Calculated properties

Within hybrid DFT (HSE06), a Ge vacancy with added H near the interface of pseudomorphic Si0.5Ge0.5 on Si(001) (Si0.5Ge0.5 side of interface 1, d = 3.5 Å) (remark: one site in one model; a nearby site is lower; a lower state of another sort isn't counted; not checked against measurements) is found to have an E_bind(H) referenced to H interstitial 8.1 Å deep in Si0.5Ge0.5, EF at valence-band maximum of Si0.5Ge0.5, positive for binding of 1.87 eV.